First-principles data

Compound & Symmetry & Case & expt. & Method & Remark & Result \\
\hline
Hf5S8Se2 & C2/m & - & - & r²SCAN+D3(BJ) & - & formation energy from the elements -1.82 eV per atom \\
BaF$_{6}$Mo(11$\bar{2}$0) slab & R$\bar{3}$m & 7.5 Å film & - & PET-OMat-S (machine-learned potential) & - & γ$_{surf}$ 0.15 J m-2 \\
triclinic CaO$_{5}$Si$_{2}$ & - & substitutional gallium impurity at the silicon site (GaSi) (site 5 of 5), 1 in 8 & - & MACE-MPA-0 (machine-learned potential) & - & substitution energy E$_{sub}$ 3.86 eV \\
N$_{7}$Ti$_{2}$Zr$_{5}$ & I4/mmm & - & - & GAM & - & D(E) averaged from about 0.4 eV below to about 0.4 eV above E$_{F}$ 0.412 states/eV per atom \\
HfMoNb$_{2}$ & P4/mmm & - & - & vdW-DF3-opt2 & - & D(E) averaged from about 0.4 eV below to about 0.4 eV above E$_{F}$ 1.175 states/eV per atom \\
Ti2Ta2Pt4Al5Cu3 & Fmm2 & - & - & PET-OMat-S (machine-learned potential) & - & formation energy from the elements -0.48 eV per atom \\
Al$_{2}$Cs$_{2}$P$_{2}$S & C2/m & - & - & HSE06 hybrid DFT & - & a 13.12 angstrom; b lattice parameter 3.979 angstrom; lattice constant c 8.755 angstrom \\
Nb6VPt & I4/mmm & - & - & r²SCAN+SOC & - & calculated bandgap 0.00 eV \\
KTlSe2 & I4/mcm & - & - & HSE12s+SOC & - & calculated minimum direct band gap 1.896 eV \\
cadmium(II) selenide (CdSe) & P4$_{2}$/mnm & (101)-oriented surface, 11.2 Å film & - & HSE06 hybrid DFT & - & γ$_{surf}$ 0.32 J m-2 \\
Y3Au2Ag3 & P-62m & (10-10) surface, 19.1 Å film & - & r2SCAN meta-GGA & - & γ$_{surf}$ 1.39 J m-2 \\
B$_{2}$BaO$_{6}$V & R$\bar{3}$ & - & - & PBEsol+DMFT & - & maximum PM-phase persistent d-shell moment 0.987 μB; largest instantaneous d-electron local moment 1.524 μB \\
Fe$_{6}$Pd & C2/m & - & - & r2SCAN meta-GGA & - & D(E) averaged from about 0.4 eV below to about 0.4 eV above E$_{F}$ 0.564 states/eV per atom; spin polarisation in the vicinity of the Fermi level -54.82 %; largest atomic spin magnetic moment 2.850 μB \\
NbPd$_{5}$ & C2/m & substitutional platinum impurity at the palladium site (PtPd) (site 2 of 3), 3.33% Pt & - & HSE06 hybrid DFT & - & D(E) averaged from about 0.4 eV below to about 0.4 eV above E$_{F}$ 0.565 states/eV per atom \\
SeY$_{3}$ & C2/m & - & - & BLYP & - & D(E) averaged from about 0.4 eV below to about 0.4 eV above E$_{F}$ 1.294 states/eV per atom \\
RhBi2 & P21/c & (010) surface, 10.2 Å film & - & MACE-MPA-0 (machine-learned potential) & - & γ$_{surf}$ 0.62 J m-2 \\
SZr$_{3}$ & Cmcm & substitutional phosphorus impurity at the sulfur site (PS), 1 in 6 & - & r2SCAN meta-GGA & - & D(E) averaged from about 0.4 eV below to about 0.4 eV above E$_{F}$ 0.644 states/eV per atom \\
barium sulphate (BaSO$_{4}$) & Pnma & - & formation enthalpy -2.458 eV/atom & r²SCAN+D3(BJ)-ATM & - & formation energy from the elements -2.51 eV per atom \\
GaIn$_{7}$Se$_{8}$ & - & neutral antisite selenium on the indium sublattice (SeIn) (site 1 of 3) in a sheet, 32-atom cell & - & r2SCAN meta-GGA & - & net μ$_{spin}$ per cell 1 μB; largest atomic spin magnetic moment 0.429 μB \\
Cs$_{3}$H$_{4}$KS$_{2}$Se$_{2}$ & P1 & - & - & HSE06 hybrid DFT & - & calculated bandgap 3.85 eV \\
Ge$_{2}$PdY(001) slab & Cmcm & 8.5 Å film & - & mBEEF & doubtful: it includes the strain energy of another functional's geometry & γ$_{surf}$ 0.93 J m-2 \\
AuCa$_{2}$NPt & P4/mmm & neutral antisite platinum on the gold sublattice (PtAu), 30-atom cell & - & r2SCAN meta-GGA & - & mean outward NN displacement Δr around the defect -0.023 angstrom; largest atomic shift in the host crystal 0.066 angstrom \\
Al$_{7}$Cu$_{3}$Ni$_{4}$ & Amm2 & - & - & mBEEF & - & D(E) averaged from about 0.4 eV below to about 0.4 eV above E$_{F}$ 0.260 states/eV per atom \\
Al$_{3}$Co$_{2}$Cu$_{2}$Pt & Pmm2 & - & - & MGGAC & - & D(E) averaged from about 0.4 eV below to about 0.4 eV above E$_{F}$ 0.423 states/eV per atom \\